DFT results

1. ThCo2Si2 in I4/mmm, Al substituting for Si, 1 in 10: DFT-r2SCAN density of states within about 0.4 eV of the Fermi level 0.637 states/eV per atom, net spin moment of the cell 5.482 μB, largest spin moment on one atom 0.666 μB
2. WVS4 in P-6m2, #187, niobium incorporated on the tungsten sublattice (Nb_W), 1 out of 4: PBE+D3(BJ) density of states within about 0.4 eV of the Fermi level 0.404 states/eV per atom, spin polarisation near the Fermi level -18.60 %, net spin moment of the cell 3.193 μB, largest spin moment on one atom 0.672 μB